r²SCAN on HSE06 geometries predicts that a vacancy–lanthanum defect pair (VO–LaHf) in zircon-type HfSiO₄ (charge 0, spin 1/2, about Cs symmetry, nucleus: O with 1 Si at 1.62 Å and 2 Hf at 2.13 to 2.29 Å, 1.62 Å from the atom with the most spin, mean of 2 alike) (remark: this charge is never the stable one) has a nuclear quadrupole coupling constant of ¹⁷O of -2.85 MHz and a Voronoi spin population of the atom of 0.060 electrons. LDA predicts that a parallel CdCl₂-on-SnSe₂ heterobilayer sliding from the AbC AbC to the AbC BcA configuration (stacking written from the bottom layer up, anion sites capitalized, lattice mismatch fully accommodated by strain) (remark: not checked against measurements) has a peak sliding shear stress from the AbC AbC stacking configuration of 265 MPa. ωB97M-V/SMD//B3LYP-D4 gives the aqueous cleavage of the Si-O bond of Si(OH)3-OB(OH)3⁻ (a cluster model of borosilicate glass) by HF with HCl (3 additional explicit water molecules, 1 M preassociated etchant, associative pathway) (remark: this method missed its lab check) a relative Gibbs energy of intermediate 4 (adduct, 25 °C, separated reactants taken as zero) of -28.1 kJ mol⁻¹, a Gibbs free energy of the fifth transition state (Si–O bond cleavage) relative to the separated reactants at 25 °C of -23.4 kJ mol⁻¹ and a Gibbs energy ΔG of the post-reactive complex relative to the reactants at infinite separation (25 °C) of -52.0 kJ mol⁻¹. rev-vdW-DF2 predicts that HCO adsorbed on Si-terminated Mo₃Si(110) precovered with 11.1 C per nm² (surface cell area 1.35 nm²) (remark: the surface itself rearranges; the layer rearranges into a lower form than its reference; the layer has a lower arrangement that the search missed; may include a further rebuilding of the surface) has a closest C(ads)–Si(surf) contact of 2.00 Å, a closest C(ads)–Mo(surf) contact of 2.24 Å, a closest O(ads)–Si(surf) contact of 1.70 Å, a C–H bond length in the adsorbate of 1.10 Å and a C–O bond length in the adsorbate of 1.44 Å. rev-vdW-DF2//r²SCAN+rVV10 predicts that the reaction O-ZrI3* + H2O → O-ZrI2(OH)* + HI (co-reactant's ligand exchange; following O-H* + ZrI4 → O-ZrI3* + HI; the grafted Zr is bonded to one O and one OH of the surface) on α-cristobalite SiO₂(101) slab with 4.9 single Si–OH groups per square nanometer of surface (1.63 nm² supercell) (remark: r2SCAN+rVV10 missed its lab check on barriers) has a forward barrier from the adsorbed state of 1.04 eV, a transition state energy E_TS referenced to the non-interacting reactants of 0.06 eV, a reverse barrier from the adsorbed products of 0.43 eV and an effective activation barrier E_eff (maximum height of any state above any preceding state, desorption included) of 1.10 eV. RPBE//rev-vdW-DF2 predicts that SiH₃SiHSiH₃ adsorbed on Ni-terminated δ-Ni₂Si(100) (axes b < a < c) precovered with 13.4 Si per nm² (surface cell area 1.05 nm²) (remark: the same calculation in rev-vdW-DF2 missed its lab check on clean surfaces; the surface itself rearranges) has a formation energy relative to SiH₄(g) and H₂(g) of -0.34 eV. PBEsol ΔSCF on r²SCAN+rVV10 geometries predicts that a surface Ta atom (bonded to 4 N, and to C of the adsorbate; 0.7 Å below the adsorbate-free surface's top heavy atom; one of 2 alike) beside reacted CF (split into C (on N and Ta) and F (on Ta)) on clean (100) facet of the cubic polymorph of TaN (distorted structure) (coverage = 0.65/nm2) (remark: its lab check passed, but had no case like this; the thin slab distorts; the surface is metastable, as it has a lower form; the slab is probably too thin, so it may be 0.4 eV off; its calibration, in a metal, may not carry over; other products may be lower) has a Ta 4f7/2 core-level binding energy relative to E_F (calibrated against one experimental peak) of 23.45 eV. G0W0@ωB97X-D3(BJ)//ωB97X-D3(BJ) predicts that gaseous InH2(NHMe) (name: dihydrido(methylamido)indium) has a binding energy of occupied level 1, counted from the highest, with levels of like energy grouped of 8.6 eV. HSE06 predicts that interstitial H in zinc-blende CdTe (F-43m) (net spin 1 μB at charge 0 and 0 μB at charge -1) (remark: one charge is never the lowest (negative U); from an extrapolated curve; such values missed their lab check) has a reorganization energy in charge state -1, from the optimized geometry of charge state 0 of 1.53 eV. ωB97X-D3(BJ) predicts that an intermediate of the gas-phase ligand exchange Rh(Me-amd)(CO)2 + AlCl3 → RhCl(CO)2 + Al(Me-amd)Cl2 (singlet, with both the old and the new bonds; Me-amd: N,N'-dimethylacetamidinate) has a ΔS(298 K, 1 bar) relative to separated reactants of -189.5 J/(mol K) and a Hirshfeld charge of the first reactant fragment of 0.27 e. r²SCAN+rVV10 predicts that the reaction HBr(g) → Br(surface) + 1/2 H2(g) on bare Pd(111) following bromine adsorption, 7.6 × 10¹⁴ cm⁻² Br added (0.79 nm² surface cell) (remark: this method missed its lab check; a rebuilt layer, which a real surface needn't reach; its electronic state is in doubt; r2SCAN+rVV10's magnetism here may be an artefact) has a mean energy of reaction for building up this coverage from zero of -1.06 eV. r2SCAN gives a Ga atom (bonded to 4 O; 2.43 Å from the defect) at interstitial H (charge -1; as a hydroxyl; nearest metals Ga at 2.4 Å, Ga at 2.6 Å, Ga at 3.0 Å, Ga at 3.4 Å and Ga at 3.4 Å) in am-Ga₂O₃ (remark: such values missed their lab check; a learned potential made the glass; metals trap two of the electrons; includes a lasting rearrangement of the glass) a ⁷¹Ga C_Q of 15.5 MHz and a quadrupolar asymmetry of 0.88. r2SCAN predicts that a Zn atom (bonded to 4 O; 2.79 Å from the defect) at interstitial H (charge +1; as a hydroxyl; nearest metals Zn at 2.4 Å, Zn at 2.5 Å, Zn at 2.6 Å, Zn at 2.7 Å and In at 2.7 Å) in amorphous indium zinc oxide with an atomic In:Zn ratio of 1:2 (remark: such values missed their lab check; a learned potential made the glass) has a ⁶⁷Zn NQCC (C_Q) of -11.7 MHz and a quadrupolar asymmetry of 0.65. PBEsol on HSE06 geometries gives a substitutional rhenium atom (ReC) in diamond (C) (charge state 0, S = 1/2, approximately D_2d symmetry) a total spin-up minus spin-down population of the C atoms of 0.34 electrons and a total spin-up minus spin-down population of the Re atoms of 0.67 electrons. HSE06 on r²SCAN geometries gives interstitial Zn in amorphous Si₂N₂O (q = +2, midgap Fermi level, mean over the most stable site in each supercell) (remark: not checked against measurements; a learned potential made the glass; the guest binds to a flaw of the glass in some cells) a solution energy relative to a free Zn atom of 0.84 eV. r²SCAN with a full core hole gives an O atom (neighbours Zn at 1.84 Å (which has 3 O), Zn at 1.96 Å (4 O), Zn at 1.96 Å (4 O), Zn at 2.21 Å (5 O)) in amorphous indium zinc oxide with an atomic In:Zn ratio of 1:5 (no defects, quench #6, broadening = 1 eV, energy calibrated to expt. ZnO peak) (remark: not checked against measurements; a learned potential made the glass) an O K-edge absorption intensity at the top of peak 1 of 2 (as a cross section) of 0.95 Mb and a cross section at the 2nd of 2 maxima in the O K-edge NEXAFS of 0.62 Mb. r²SCAN+rVV10 gives O2 adsorbed on β-Si3N4(0001) with 6.0 Cl and 6.0 NH per nm² (coverage 0.67 per nm², intact) a surface deformation energy of 0.00 eV, an adsorbate distortion energy of 0.00 eV, an E_int between the deformed adsorbate and surface of -0.10 eV, a nonlocal dispersion component of E_ads of -0.07 eV, a zero-point energy change upon adsorption (ΔZPE) of 0.01 eV and a highest harmonic wavenumber of the adsorbate of 1622 1/cm. r²SCAN with semicore states predicts that an O atom (bonded to 3 In at 2.08 to 2.13 Å) in amorphous phase of In-Ga-Zn-O with 10:1:1 cation stoichiometry (quenched sample no. 5, free of defects) (remark: such values missed their lab check; a learned potential made the glass) has a ¹⁷O quadrupole coupling constant (C_Q) of 4.29 MHz. RPBE//rev-vdW-DF2 gives the reaction Ir(C2H4)2(acac)* → Ir(C2H4)2* + acac* on Ir(111) precovered with 15.5 Zn per nm² (1.61 nm² cell, acac: acetylacetonate) (remark: the barrier may be far too high, as the path may not begin at the reactant's lowest pose; the saddle is mainly another motion than the bond's breaking) an apparent activation barrier, referenced to the gas-phase reactant of 2.24 eV. r2SCAN predicts that an O atom (bonded to 2 Ga and 1 Zn; 3.18 Å from the defect) at an O vacancy (charge 0; the missing O was bonded to 2 Ga and 1 Zn; nearest metals Ga at 1.5 Å, Ga at 1.7 Å, Zn at 2.6 Å, Zn at 3.2 Å and Ga at 3.6 Å) in amorphous gallium zinc oxide with an atomic Ga:Zn ratio of 2:1 (remark: not checked against measurements; a learned potential made the glass; with the core hole its sign may differ) has an initial-state O 1s core-level binding energy shift relative to the O average in the defect-free film of 0.02 eV and an initial-state oxygen 1s core-electron binding energy minus that of the same atom without the defect of -0.24 eV. r²SCAN+rVV10 gives the ligand transfer F* + Si(CH3)4 → CH3* + SiF(CH3)3, which hands CH3 to a top Li atom (originally bonded to 5 F) on LiF(100) (1.18 nm² cell) (remark: not checked against measurements) a pre-reaction adsorption energy, negative for a bound state of -0.32 eV, a ΔE (separated reactants → separated products) of 1.95 eV and a reaction energy from the separated reactants to the adsorbed products, before desorption of 2.63 eV. rev-vdW-DF2 predicts that SiH₂Cl₂(ads) → SiHCl₂(ads) + H(ads) on RhSi(011) (MnP structure, b < a < c), Si termination, Si precoverage 12.6 nm⁻² (surface cell area 1.58 nm²) (remark: the search may have missed a lower arrangement of the layer) has a length of the breaking Si-H bond in the transition state of 1.70 Å, an imaginary frequency of the transition state (magnitude, rigid slab) of 40 1/cm, a net Bader charge on the adsorbate in the activated complex of -0.44 e and a zero-point energy correction to the forward activation energy of -0.09 eV. TASK gives interstitial H near the interface of Hf0.5Zr0.5O2/SiO2 on Si(001) (1.7 Å into the amorphous SiO2 from interface 2, the first interface of SiO2 with Hf0.5Zr0.5O2, bonded to 1 O at charge +1, bonded to 2 Hf at charge -1) (remark: one site in one model; one charge is only metastable; the same calculation in HSE06 missed its lab check) a +1/0 CTL with respect to the VBM of Si of 2.73 eV. HSE06 ΔSCF predicts that an O atom (bonded to 3 Hf at 2.03 to 2.12 Å; 2.4 Å from the defect's centre; 3.2 Å into the amorphous HfO2 from the interface) at an O vacancy (charge 0; 5.5 Å into the amorphous HfO2 from the interface) in a stack of amorphous HfO₂ film on amorphous In₃GaZn₂O₈ (remark: atoms' shifts narrowly missed their lab check; one small model of the interface) has a ΔBE(O 1s) vs. the interior mean of defect-free amorphous HfO₂ of -0.13 eV. HSE06 on r²SCAN geometries gives an In atom (bonded to 5 O; 3.62 Å from the defect) at an O vacancy (charge +2; the missing O was bonded to 2 In and 1 Zn; nearest metals Zn at 2.2 Å, In at 2.3 Å, In at 2.4 Å, Zn at 2.7 Å and In at 3.0 Å) in amorphous phase of In-Ga-Zn-O with 3:1:2 cation stoichiometry (remark: such values missed their lab check, which had only other elements; a learned potential made the glass; includes a lasting rearrangement of the glass) a ¹¹⁵In NQCC (C_Q) of -119 MHz. DD-r²SCAN gives Sc on Zr's site in monoclinic ZrO2 (P21/c) (net spin 2 μB at charge +1 and 1 μB at charge 0, in a metastable form at charge 0) (remark: the same atoms are lower as another defect; the host itself traps this carrier about as well) a (+/0) thermodynamic transition level above the valence band edge of 0.85 eV and a (+/0) thermodynamic transition level below the conduction band edge of 5.16 eV. RPBE on rescaled r²SCAN geometries predicts that a free-standing 0.8 nm thick (10-10) film of Pt2Al3 (P-3m1) (7 atomic layers, both faces Al-terminated, 300 K, current along [1-210]) (remark: not checked against measurements) has a ballistic conductance per unit width of 2.77 G₀/nm, a Sharvin conductance per unit area of 0.264 ×10¹⁵ S/m², a specific ballistic conductance (G/A) divided by its bulk value of 0.558 and a ratio of electrical conductivity to that of the bulk for a common constant relaxation time of 0.443. r²SCAN with a full core hole predicts that a random O atom in amorphous phase of In-Ga-Zn-O with 1:3:6 cation stoichiometry (no defects) (remark: such values missed their lab check; a learned potential made the glass) has a mean O K-edge absorption threshold energy over the 9 sites coordinated to 1 Ga and 2 Zn (defined at 0.25 Mb, 1 eV broadening, energy axis calibrated on the measured ZnO peak) of 532.24 eV, a mean O K-edge absorption threshold energy over the 9 sites coordinated to 1 Ga and 3 Zn (defined at 0.25 Mb, 1 eV broadening, energy axis calibrated on the measured ZnO peak) of 532.54 eV, a mean O K-edge absorption threshold energy over the 3 sites coordinated to 1 In and 2 Ga (defined at 0.25 Mb, 1 eV broadening, energy axis calibrated on the measured ZnO peak) of 532.59 eV, a site-averaged O K-edge XANES onset energy (6 sites with 1 In, 1 Ga, and 1 Zn nearest neighbors, 0.25 Mb cross-section criterion, 1 eV broadening, energy scale aligned with the measured ZnO peak) of 532.07 eV, a site-averaged O K-edge XANES onset energy (7 sites with 1 In, 1 Ga, and 2 Zn nearest neighbors, 0.25 Mb cross-section criterion, 1 eV broadening, energy scale aligned with the measured ZnO peak) of 532.07 eV and a mean O K-edge absorption threshold energy over the 3 sites coordinated to 1 In and 2 Zn (defined at 0.25 Mb, 1 eV broadening, energy axis calibrated on the measured ZnO peak) of 531.55 eV. HSE06 ΔSCF on r²SCAN+rVV10 geometries predicts that an In atom (in C5H8InO3; bonded to 3 O, and to 3 O of the surface) of the adsorbed product of the step O-In(acac)2* + H2O → O-In(OH)(acac)* + Hacac (earlier: In(acac)3 binds at O-H and loses acac as Hacac) on amorphous InGaZnO4 with 6.9 OH per nm² (coverage 0.86 per nm²) (remark: not checked against measurements; one small patch, and a learned potential made the glass; the surface is metastable, as it has a lower form; the product may have lower forms) has a core-level In 3d5/2 binding-energy shift (relative to In bonded to 6 O in gaseous In(acac)3) of -0.59 eV. PBE0-D3(BJ)//ωB97X-D3(BJ) predicts that the post-reaction complex of the ligand exchange TiHCl₃ + SiH₄ → TiH₂Cl₂ + SiH₃Cl in the gas phase (multiplicity = 1) (remark: not checked against measurements) has a H − H(separated reactants) at 298 K of 71.5 kJ mol⁻¹. PBEsol gives Cu diffusion along the coincidence interface of Ru(0001) with TiN(001) (near-coincidence 16:11 cell, rotated through 4.3°, TiN layer under 3.1% and -0.2% in-plane strain) (remark: the same calculation in r2SCAN missed its lab check; an idealized interface) a vacancy-mediated migration barrier of substitutional Cu on Ru sites along [21̄1̄0], as an Cu–vacancy pair of 3.10 eV and a vacancy-mediated migration barrier of substitutional Cu on Ru sites along [011̄0], as an Cu–vacancy pair of 3.10 eV. r²SCAN+rVV10 predicts that a surface Si atom (bonded to C and 2 Si, and to O of the adsorbate; 1.6 Å below the adsorbate-free surface's top heavy atom) beside reacted RuO4 (split into HORu (with H from the slab, on C) and 3 × O (on Si)) on silicon (111) surface with one CH₃ bonded to every outermost atom (coverage = 0.87/nm2) (remark: other products may be lower) has a bond length d(Si-C) of 1.88 Å, a shortest Si–Si bond length of 2.32 Å, a longest Si–Si bond length of 2.34 Å and a substrate–adsorbate bond distance d(Si–O) of 1.70 Å.